First-principles data

Crystal	Space group	System	Method	Strain normal to the (0001) plane [%]
Ti12BCSi4	P-62m	(0001) in-plane biaxial strain of -1.6%	PBE	1.241